Computed values

Calculations on Ta8Ge3C (P422) with r2SCAN (remark: without LO-TO splitting) yield a highest phonon wavenumber at q = 0 (without LO–TO splitting) of 337 cm^-1. Calculations on HgZn3Se2Te2 (R3m) (+2% uniaxial strain along [1-100], other dimensions held) with r2SCAN (remark: without LO-TO splitting) yield a highest phonon wavenumber at q = 0 (without LO–TO splitting) of 216 cm^-1. With GAM, we obtain for rhombohedral In₄PAsSb₂ (No. 160) (remark: without LO-TO splitting) a highest phonon wavenumber at q = 0 (without LO–TO splitting) of 272 cm^-1. Calculations on orthorhombic ZnHgS₂ (No. 31) (+1.5% equibiaxial strain in (001), other strain components zero) with HSE06 (remark: without LO-TO splitting) yield a highest phonon wavenumber at q = 0 (without LO–TO splitting) of 313 cm^-1. Calculations on Sn4SSeTe2 (R-3m) (at 1.5 GPa) with PET-OMat-S (machine-learned potential) (remark: without LO-TO splitting) yield a highest phonon wavenumber at q = 0 (without LO–TO splitting) of 191 cm^-1. With r2SCAN, we obtain for rocksalt tin antimonide (No. 225) (remark: without LO-TO splitting) a highest phonon wavenumber at q = 0 (without LO–TO splitting) of 70 cm^-1. With PBEsol, we obtain for chalcopyrite zinc silicon arsenide (remark: without LO-TO splitting) a highest phonon wavenumber at q = 0 (without LO–TO splitting) of 390 cm^-1. Calculations on hexagonal NiSn (No. 194) (+1.5% strain along [0001], no Poisson relaxation) with r2SCAN (remark: without LO-TO splitting) yield a highest phonon wavenumber at q = 0 (without LO–TO splitting) of 242 cm^-1. Calculations on tetragonal BiCuSeO (No. 129) (biaxially strained by -1.5% in the (001) plane) with r2SCAN (remark: without LO-TO splitting) yield a highest phonon wavenumber at q = 0 (without LO–TO splitting) of 440 cm^-1. Calculations on trigonal HgZn₃S₃Te (No. 156) with PET-MAD-S 1.6 (machine-learned potential) (remark: without LO-TO splitting) yield a highest phonon wavenumber at q = 0 (without LO–TO splitting) of 320 cm^-1. Calculations on monoclinic Ge₃PbC₄ (No. 6) with r2SCAN (remark: without LO-TO splitting) yield a highest phonon wavenumber at q = 0 (without LO–TO splitting) of 1093 cm^-1. Calculations on hexagonal BaAu₃Ag₂ (No. 191) with vdW-DF2 (remark: without LO-TO splitting) yield a highest phonon wavenumber at q = 0 (without LO–TO splitting) of 158 cm^-1. Calculations on B20 PtAl (P213) (+2.4% uniaxial strain along [111]) with MEAM (force field) (remark: without LO-TO splitting) yield a highest phonon wavenumber at q = 0 (without LO–TO splitting) of 444 cm^-1. With PET-OMat-S (machine-learned potential), we obtain for monoclinic HfZr₂WN₄ (No. 10) (remark: without LO-TO splitting) a highest phonon wavenumber at q = 0 (without LO–TO splitting) of 541 cm^-1. With PBEsol, we obtain for trigonal CaCd₂Sb₂ (No. 164) (pressurized to 4 GPa) (remark: without LO-TO splitting) a highest phonon wavenumber at q = 0 (without LO–TO splitting) of 184 cm^-1. Calculations on vulcanite copper monotelluride (No. 59) (biaxially strained by +3% in the (001) plane) with rVV10 (remark: without LO-TO splitting) yield a highest phonon wavenumber at q = 0 (without LO–TO splitting) of 174 cm^-1.